First-principles data

When ThP2 [No. 62] is calculated with time-dependent LDA, the main peak of electron energy loss by TDDFT is 18.2 eV.